Calculated properties

Compound  Case  Method  Remark  Result
Zr(NEtMe)4 adsorbed on a free monolayer of MoS2, with one top S in 16 missing  coverage 0.72 per nm², intact  HSE06-D3//r2SCAN+rVV10  not checked against measurements; the gap nearly closes, so it's sensitive to the cell and method  adsorption energy E$_{ads}$ (negative = exothermic) -1.39 eV
ZrCp(NMe2)3 adsorbed on hydroxylated bixbyite In2O3(111), with 3.4 bridging OH per nm²  undissociated, 0.56 molecules/nm²  RPBE-D3//r2SCAN+rVV10  not checked against measurements; a bond of the surface opens  adsorption energy E$_{ads}$ (negative = exothermic) -1.04 eV
Si$_3$H$_8$* on Si-terminated IrSi(011) (b < a < c) at a preadsorbed Cl coverage of 7.6 nm⁻²  A = 1.57 nm²  optB88-vdW//rev-vdW-DF2  the same calculation in rev-vdW-DF2 missed its lab check on clean surfaces  E$_{ads}$ (negative if bound) -0.52 eV
O$_3$ adsorbed on the clean Ag(111) surface  undissociated, 0.87 molecules/nm²  rev-vdW-DF2  the same calculation in r2SCAN+rVV10 missed its lab check  adsorption energy E$_{ads}$ (negative = exothermic) -1.68 eV
SiH3(NMe2) adsorbed on bare NiO(100)  coverage 0.73 per nm², intact  HSE06-D3//r2SCAN+rVV10  not checked against measurements; no Hubbard U  adsorption energy E$_{ads}$ (negative = exothermic) -1.86 eV
atomic Cl coadsorbed with 9.8 preadsorbed O atoms per nm² on Ru(0001)  A = 1.02 nm²  RPBE//rev-vdW-DF2  the same calculation in rev-vdW-DF2 missed its lab check on clean surfaces  E$_{ads}$ (negative if bound) -2.48 eV; adsorption energy difference from the bare surface (positive if weaker) 0.91 eV
BCl$_3$ adsorption on SH- and H-covered Ge(100)-2×1, one SH and one H per dimer, all SH on the same side of the row  undissociated, 0.78 molecules/nm²  rev-vdW-DF2//r2SCAN+rVV10  not checked against measurements  adsorption energy E$_{ads}$ (negative = exothermic) -0.56 eV
PF3 adsorbed on Si-terminated MnP-type RhSi(011) (axes b < a < c) precovered with 12.6 Si per nm²  1.58 nm² cell  r2SCAN+rVV10//rev-vdW-DF2  the same calculation in rev-vdW-DF2 missed its lab check on clean surfaces; the search may have missed a lower arrangement of the layer  E$_{ads}$ (negative if bound) -0.60 eV; adsorption energy difference from the bare surface (positive if weaker) 0.86 eV
CH3 adsorbed on Al-terminated Al3Ta(110) precovered with 3.6 N(CH3)2 per nm²  1.4 nm² cell  rev-vdW-DF2  this method missed its lab check on clean surfaces  E$_{ads}$ (negative if bound) -2.01 eV; adsorption energy difference from the bare surface (positive if weaker) 0.12 eV
SiHCl3 adsorbed on Si-terminated TaSi2(10-12) precovered with 15.7 F per nm²  1.53 nm² cell  RPBE//rev-vdW-DF2  the same calculation in rev-vdW-DF2 missed its lab check on clean surfaces; the surface itself rearranges; the layer rearranges into a lower form than its reference; the layer has a lower arrangement that the search missed; the search may have missed a lower arrangement of the layer; may include a further rebuilding of the surface  E$_{ads}$ (negative if bound) 0.17 eV
Al(CH$_3$)$_3$ adsorbed on Mo(321) with a precoverage of 3.0 (CH$_3$)$_3$CN nm⁻²  A = 1.67 nm²  optB88-vdW//rev-vdW-DF2  the same calculation in rev-vdW-DF2 missed its lab check on clean surfaces; it may split as it lands; the layer has a lower arrangement that the search missed; the search may have missed a lower arrangement of the layer  E$_{ads}$ (negative if bound) -1.21 eV
HNEt2 adsorbed on Si(111), with one H on each top Si atom  undissociated, 0.87 molecules/nm²  rev-vdW-DF2//r2SCAN+rVV10  not checked against measurements  adsorption energy E$_{ads}$ (negative = exothermic) -0.33 eV